Calculated properties

hexagonal HfB$_{2}$ [P6/mmm, No. 191], Ir impurity, element-rich limits at μ$_{i}$ = μ$_{i}$(pure element) or where a vacancy formation energy reaches zero, other compounds neglected; PBEsol on r2SCAN geometries (remark: not checked against measurements; may not be converged with the cell's size; this route is in doubt); activation energy for interstitial diffusion at equilibrium under Hf-rich conditions, referenced to the most stable site 9.23 eV; activation energy for interstitial diffusion at equilibrium under B-rich conditions, referenced to the most stable site 10.29 eV
amorphous In-Ga-O with In:Ga = 1:5, O atom (bonded to 3 Ga; 2.90 Å from the defect) at interstitial H (charge -1; as H on metal; nearest metals Ga at 1.6 Å, In at 2.0 Å, In at 3.3 Å, Ga at 3.4 Å and Ga at 3.5 Å); HSE06 on r2SCAN geometries (remark: such values missed their lab check; a learned potential made the glass; usually not the lowest form at this charge); ¹⁷O quadrupolar coupling constant C_Q 6.66 MHz
thermal ALD of Al3Ti on Al-terminated Al3Ti(110) from Ti(CH3)2Cp2, then AlH3(N(CH3)3), doses: 10 Pa for 2 s then 100 Pa for 10 s, with 5 s purges; a mean-field microkinetic model on rev-vdW-DF2 (worse than guessing on published processes) (remark: this model missed its lab check; the model has no sink for the precursor's carbon, so any that stays limits growth; the cycles deposit an excess of the co-reactant's metal, with solid Al4C3 favoured; the co-reactant alone keeps depositing its own metal); net Ti growth per cycle at 400 °C 0.056 atoms/nm²
non-crystalline In–Ga–Zn oxide with [In]:[Ga]:[Zn] = 3:1:2, O atom (bonded to 2 In and 1 Zn; to 3 In and 1 Zn without the defect; 2.73 Å from the defect) at an O vacancy with one H 4.4 Å away (charge -1; as H on metal; the missing O was bonded to 3 In; the metals nearest to the vacant site are In at 1.5 Å, In at 2.2 Å, Ga at 2.5 Å, In at 2.7 Å and In at 3.5 Å); r2SCAN meta-GGA (remark: such values missed their lab check; a learned potential made the glass; it may ionize in a larger cell; metals trap two of the electrons, and in HSE06 such forms are almost never as stable as charge +1; includes a lasting rearrangement of the glass); ¹⁷O quadrupolar coupling constant C_Q 1.49 MHz; asymmetry parameter η of the electric field gradient tensor 0.47
cleavage of adsorbed N$_{2}$H$_{4}$ into 2 surface-bound NH$_{2}$ fragments on the (211) surface of iridium already carrying 1.6 acetylacetonate groups per square nanometer, 1.82 nm² cell, acac: acetylacetonate; rev-vdW-DF2 (remark: not checked against measurements; the layer rearranges into a higher form than its reference, and a lower one may exist; the layer has a lower arrangement that the search missed; the search may have missed a lower arrangement of the layer); surface reaction energy ΔE, each adsorbate in its own cell -2.06 eV
bare Rh(111), ordered monolayer of the phosphonic acid C2H7O3P (R-PO(OH)2 → RPO3H* + ½ H2, R = ethyl), 4.02 molecules per nm², 1 per cell; r2SCAN+rVV10 on rev-vdW-DF2 geometries (remark: not checked against measurements); per-molecule reaction energy ΔE$_{r}$ (from the uncoated surface and gaseous reactant, ΔE$_{r}$ < 0 favorable) -1.91 eV; work function of the bare surface 5.25 eV
layer of SiO$_{2}$ on top of Si$_{3}$N$_{4}$, Si atom (bonded to 1 O at 1.71 Å, 3 N at 1.75 to 1.81 Å and 1 Se at 2.44 Å; bonded to the added Se; 2.0 Å into the amorphous Si3N4 from the interface) at an N dangling bond (backed by two Si) with Se in place of the N (charge -2; 3.7 Å into the amorphous Si3N4 from the interface) in a stack; HSE06 hybrid DFT (remark: one small model of the interface; atoms move off their sites); ground-state IAO charge of Si 1.40 e
ScBr$_{3}$* → ScBr$_{2}$* + Br* on Al/Sc-terminated Al$_{3}$Sc(111) with 3.4 preadsorbed CH$_{3}$CH(CH$_{2}$)CH$_{3}$ per nm², cell cross-section 1.16 nm^2; rev-vdW-DF2 (remark: the barrier may be too high, as the path starts above the reactants' lowest state; the saddle has no imaginary mode on a rigid slab; the layer rearranges into a higher form than its reference, and a lower one may exist); Sc–Br distance in the transition state, breaking bond 3.80 Å; net atomic Bader charges summed over the adsorbate in the transition state -0.38 e; zero-point vibrational energy correction to the forward reaction barrier -0.01 eV
the reaction Al(acac)I* → AlI* + acac* on Al/Cu-terminated θ-CuAl2(101), acac: acetylacetonate; optB88-vdW//rev-vdW-DF2 (remark: this method puts whole depositions too far uphill); surface reaction energy ΔE, each adsorbate in its own cell 0.82 eV
H/Si(100)-(2×1) at 1 ML coverage (one H on each dimerized Si), band of the wag of CH2 bonded to C and N (mixed with the umbrella of CH3 bonded to C; 5 modes per cell) at the reacting site after the step Si-H* + Hf(NEt2)4 → Si-Hf(NEt2)3* + HNEt2, supercell cross-section 1.2 nm²; r2SCAN+rVV10 (remark: the product may have lower forms); intensity-weighted band center in the harmonic approximation 1371 cm-1; harmonic wavenumber with deuterium substituted for hydrogen 1120 cm-1
surface reaction Pt(acac)2(ads) + O(ads) → Pt(CH$_{3}$C(O)CHC(CH$_{2}$)O)(acac)(ads) + OH(ads) on Pt(111), acac: acetylacetonate; r2SCAN+rVV10//rev-vdW-DF2 (remark: the same calculation in rev-vdW-DF2 missed its lab check; the barrier may be too low, as DFT didn't follow the whole path); E$_{a}$ relative to separately adsorbed reactants 0.89 eV
a-Ga$_{2}$O$_{3}$, Ga atom (bonded to 4 O at 1.84 to 1.87 Å), defect-free, melt-quenched sample 7; r2SCAN meta-GGA (remark: such values missed their lab check; a learned potential made the glass); quadrupole interaction constant C_Q of the ⁷¹Ga nucleus -11.0 MHz; asymmetry parameter η of the electric field gradient tensor 0.53
gas-phase dissociation CrO2(OiPr)2⁺ → CrO(OiPr)2⁺ + O; ωB97M-V//ωB97X-D3(BJ) (remark: not checked against measurements; the double hybrid and the other functionals disagree; the ion is at best metastable); dissociation energy D_0 2.72 eV
trigonal V$_{2}$N [P-31m, No. 162], Ti diffusion via vacancies, on the V sublattice, in a pair with one V vacancy; r2SCAN meta-GGA (remark: this method missed its lab check; a lower path may be missing); Q at fixed vacancy concentration 2.54 eV
uncovered (100) face of Si$_{0.5}$Ge$_{0.5}$, reconstructed into asymmetric dimers with primitive (2×2) periodicity, surface Si atom (bonded to Si and Ge, and to 2 O of the adsorbate; 0.4 Å below the adsorbate-free surface's top heavy atom) beside reacted H2O2 (split into OH (on Ge and Si) and OH (on Si)), coverage 0.82 × 10¹⁴ cm⁻²; HSE06 ΔSCF on r2SCAN+rVV10 geometries (remark: one random arrangement of the alloy; other products may be lower); Si 2p3/2 core ionization energy (relative to the vacuum level of the surface with no adsorbate, calibrated using one experimental peak) 106.02 eV; ΔE$_{B}$(Si 2p3/2) relative to the substrate line 1.80 eV
Ta [Im-3m], V on Ta's site at the ⟨100⟩ edge dislocation, Burgers vector ⟨100⟩, line along ⟨011⟩, glide plane (011), one defect per 9.3 Å of line; DFT (PBEsol); shortest interatomic distance to V at the core 2.56 Å; Löwdin charge on V at the dislocation core 0.29 e; lowest-energy site to core center distance 1.3 Å; excess Voronoi volume of its most stable site in the clean dislocation core -9.6 %